orthorhombic AgMg4Sr [Pmma, orthorhombic] was studied in r2SCAN, where its heat of formation equals -0.1 eV atom⁻¹.
tetragonal ZnCd2Hg2Te5 [I-4m2, tetragonal] was studied in r2SCAN, where its heat of formation equals -0.4 eV atom⁻¹.
Within r²SCAN+rVV10, Sb3AsTe3 [R3m] is found to have a heat of formation of -0.1 eV atom⁻¹.
Within r2SCAN, monoclinic In2Ti5 [C2/m, monoclinic] is found to have a heat of formation of -0.2 eV atom⁻¹.
cubic Ag32NbY31 [Im-3m, cubic] was studied in r2SCAN, where its heat of formation equals -0.3 eV atom⁻¹.
triclinic ReV8Bi7O32 [P1, triclinic] was studied in r2SCAN, where its heat of formation equals -2.1 eV atom⁻¹.
Within r2SCAN, tetragonal In2CdAg2S5 [I-42d, tetragonal] is found to have a heat of formation of -0.6 eV atom⁻¹.
Within PBEsol, tetragonal Cu2Sc5Sb [I4/mcm, tetragonal] is found to have a heat of formation of -0.4 eV atom⁻¹.
Within r²SCAN+rVV10, pseudocubic Si3P4 [P-43m, cubic] is found to have a heat of formation of -0.1 eV atom⁻¹.
rhombohedral V16Ti7SiO56 [R-3, rhombohedral] was studied in r2SCAN, where its heat of formation equals -2.7 eV atom⁻¹.
Within r²SCAN+rVV10, orthorhombic V5As3 [Pnma, orthorhombic] is found to have a heat of formation of -0.6 eV atom⁻¹.
Within r2SCAN, tetragonal Al3Ru4Mo [I4/mmm, tetragonal] is found to have a heat of formation of -0.6 eV atom⁻¹.
Within r²SCAN+rVV10, triclinic CaBi6O20P4 [P-1, triclinic] is found to have a heat of formation of -2.2 eV atom⁻¹.
Within r²SCAN+rVV10, La3Pt8Ga3 [Pnnm] is found to have a heat of formation of -1.0 eV atom⁻¹.
Within r2SCAN, Mg7In2 [P-31m] is found to have a heat of formation of 0.0 eV atom⁻¹.
Mn2FeTaO6 [R3] was studied in r²SCAN+U, where its heat of formation equals -2.4 eV atom⁻¹.
Within r2SCAN, monoclinic IrSr2NaO6 [P21/c, monoclinic] is found to have a heat of formation of -2.0 eV atom⁻¹.
Within r2SCAN, tetragonal AlCu3Pt4 [I4/mmm, tetragonal] is found to have a heat of formation of -0.5 eV atom⁻¹.
monoclinic Ti5O [C2/c, monoclinic] was studied in r2SCAN, where its heat of formation equals -1.0 eV atom⁻¹.
Within r²SCAN+rVV10, delafossite AgInO2 [R-3m] is found to have a heat of formation of -1.3 eV atom⁻¹.
alpha-W2PrLiO8 was studied in r2SCAN, where its heat of formation equals -2.7 eV atom⁻¹.
Within r2SCAN, double perovskite OsZnBa2O6 is found to have a heat of formation of -2.1 eV atom⁻¹.
Within r2SCAN, monoclinic Pt5Ir [C2/m, monoclinic] is found to have a heat of formation of 0.0 eV atom⁻¹.
Within r2SCAN, hexagonal Tc3Zr3SiP2 [P-62m, hexagonal] is found to have a heat of formation of -1.2 eV atom⁻¹.